First-principles data

compound & system & theory & remark & theoretical average majority-spin Nb d-level energy in the gap above the valence-band edge [eV] & theoretical onset of the majority-spin Nb d-derived gap states above the VBM [eV] & theoretical E_top of the majority-spin Nb d gap level − E_VBM [eV] & fractional occupation of the majority-spin Nb d level within the gap [%] & localisation on the Nb atom of the majority-spin in-gap Nb d band [%] \\
\hline
rutile-phase GeO₂ (space group P42/mnm) with 6.25% of the Ge atoms replaced by Nb (2.2×10²¹ cm⁻³) & periodic array of neutral dopants, at the undoped r2SCAN lattice, no spin-orbit coupling & TASK on r2SCAN geometries & not checked against measurements & 2.81 & 2.72 & 2.88 & 100 & 80 \\